formula & system & theory & remark & result \\
\hline
V_O–S complex near the a-HfO$_{2}$/a-InGaZn$_{4}$O$_{7}$ interface & at a depth of 0.6 Å in amorphous InGaZn$_{4}$O$_{7}$ from interface 1 & r2SCAN & one site in one model; a nearby site is lower; a lower state of another sort isn't counted; includes a wider rearrangement of the stack; a lower structure may be missing; not checked against measurements & binding energy of S relative to a free S atom (positive if bound), charge state +2 before and after binding 3.13 eV; binding energy with respect to atomic S (positive = exothermic binding) at E$_{F}$ = E$_{V}$ of amorphous InGaZn$_{4}$O$_{7}$ 3.13 eV; binding energy with respect to atomic S (positive = exothermic binding) at E$_{F}$ = E$_{V}$ + E$_{g}$/2 of amorphous InGaZn$_{4}$O$_{7}$ 3.13 eV; detachment energy of sulfur as a free atom when the Fermi level lies at the conduction band edge of amorphous InGaZn$_{4}$O$_{7}$ 3.73 eV \\
regular silicon-silicon bond with extra sulfur close to the interface between SiO$_{2}$ and Si(001) (model 3) & 1.6 Å from interface 1 on the Si side & HSE06 & one site in one model; not checked against measurements & binding energy of S relative to a free S atom (positive if bound), charge state 0 before and after binding 3.45 eV; binding energy referenced to a single S atom in vacuum (p-type limit with E$_{F}$ at the Si VBM, positive for exothermic binding) 3.45 eV; binding energy E$_{b}$ with respect to a free S atom (E$_{F}$ at Si mid-gap, E$_{b}$ > 0 if bound) 3.45 eV; binding energy E$_{b}$ with respect to a free S atom (E$_{F}$ at the Si CBM, E$_{b}$ > 0 if bound) 3.45 eV \\
V_O–S complex near the a-HfO$_{2}$/a-In$_{2}$O$_{3}$ interface & at a depth of 0.6 Å in amorphous In$_{2}$O$_{3}$ from interface 1 & HSE06 & one site in one model; includes a wider rearrangement of the stack; not checked against measurements & binding energy of S relative to a free S atom (positive if bound), charge state +1 before and after binding 2.44 eV \\
V_O–S complex near the a-Al$_{2}$O$_{3}$/a-InGaZnO$_{4}$ interface & at a depth of 0.6 Å in amorphous Al$_{2}$O$_{3}$ from interface 1 & HSE06 & one site in one model; not checked against measurements & binding energy of S relative to a free S atom (positive if bound), charge state 0 before and after binding 5.39 eV \\
V_O–S complex near the a-Al$_{2}$O$_{3}$/a-InGa$_{3}$Zn$_{2}$O$_{8}$ interface & at a depth of 0.7 Å in amorphous Al$_{2}$O$_{3}$ from interface 1 & r2SCAN & one site in one model; not checked against measurements & binding energy of S relative to a free S atom (positive if bound), charge state 0 before and after binding 5.54 eV \\
V_O–S complex near the a-HfO$_{2}$/a-In$_{3}$GaZn$_{2}$O$_{8}$ interface & at a depth of 0.5 Å in amorphous In$_{3}$GaZn$_{2}$O$_{8}$ from interface 1 & HISS & one site in one model; not checked against measurements & binding energy of S relative to a free S atom (positive if bound), charge state +1 before and after binding 2.76 eV; binding energy of S relative to a free S atom (positive if bound), charge state 0 before and after binding 3.56 eV; detachment energy of sulfur as a free atom when the Fermi level lies at the conduction band edge of amorphous In$_{3}$GaZn$_{2}$O$_{8}$ 3.56 eV \\
Si dangling bond (backed by three N) with added S near the interface of SiO2 on Si3N4 & at a depth of 2.0 Å in amorphous Si$_{3}$N$_{4}$ from interface 1 & r2SCAN & one site in one model; the site was built around H, so may be tight; a lower structure may be missing; not checked against measurements & binding energy of S relative to a free S atom (positive if bound), charge state 0 before and after binding 3.93 eV; binding energy of S relative to a free S atom (positive if bound), charge state -1 before and after binding 5.27 eV; binding energy with respect to atomic S (positive = exothermic binding) at E$_{F}$ = E$_{V}$ + E$_{g}$/2 of amorphous Si$_{3}$N$_{4}$ 4.84 eV; detachment energy of sulfur as a free atom when the Fermi level lies at the conduction band edge of amorphous Si$_{3}$N$_{4}$ 5.27 eV \\
an O vacancy with added S near the interface of amorphous SiO2 on amorphous InGaZnO4 (model 2) & 1.2 Å into the amorphous InGaZnO4 from interface 1 & HISS & one site in one model; not checked against measurements & binding energy of S relative to a free S atom (positive if bound), charge state +1 before and after binding 3.64 eV \\
V_O–S complex near the a-HfO$_{2}$/a-InGaZnO$_{4}$ interface & at a depth of 0.8 Å in amorphous InGaZnO$_{4}$ from interface 1 & r2SCAN & one site in one model; a nearby site is lower; a lower state of another sort isn't counted; includes a wider rearrangement of the stack; a lower structure may be missing; the passivant doesn't stay bonded at the defect; not checked against measurements & binding energy with respect to atomic S (positive = exothermic binding) at E$_{F}$ = E$_{V}$ of amorphous InGaZnO$_{4}$ 5.63 eV; binding energy with respect to atomic S (positive = exothermic binding) at E$_{F}$ = E$_{V}$ + E$_{g}$/2 of amorphous InGaZnO$_{4}$ 4.12 eV \\
an O vacancy with added S near the interface of amorphous Al2O3 on amorphous InGaZn4O7 & 0.1 Å into the amorphous Al2O3 from interface 1 & HSE06 & one site in one model; a nearby site is lower; a lower state of another sort isn't counted; a lower structure may be missing; includes a wider rearrangement of the stack; not checked against measurements & detachment energy of sulfur as a free atom when the Fermi level lies at the conduction band edge of amorphous InGaZn$_{4}$O$_{7}$ 4.22 eV \\
V_O–S complex near the a-Al$_{2}$O$_{3}$/a-In$_{3}$GaZn$_{2}$O$_{8}$ interface & at a depth of 0.4 Å in amorphous In$_{3}$GaZn$_{2}$O$_{8}$ from interface 1 & HSE06 & one site in one model; not checked against measurements & binding energy of S relative to a free S atom (positive if bound), charge state +1 before and after binding 3.23 eV; binding energy of S relative to a free S atom (positive if bound), charge state 0 before and after binding 4.08 eV \\
an N vacancy with added S near the interface of Si3N4 on Si(001) & 0.1 Å into the Si from interface 1 & HSE06 & one site in one model; not checked against measurements & binding energy of S relative to a free S atom (positive if bound), charge state +1 before and after binding 6.19 eV; binding energy of S relative to a free S atom (positive if bound), charge state 0 before and after binding 5.28 eV; binding energy of S relative to a free S atom (positive if bound), charge state -1 before and after binding 4.75 eV; binding energy referenced to a single S atom in vacuum (p-type limit with E$_{F}$ at the Si VBM, positive for exothermic binding) 6.19 eV; binding energy E$_{b}$ with respect to a free S atom (E$_{F}$ at Si mid-gap, E$_{b}$ > 0 if bound) 5.98 eV; binding energy E$_{b}$ with respect to a free S atom (E$_{F}$ at the Si CBM, E$_{b}$ > 0 if bound) 5.09 eV \\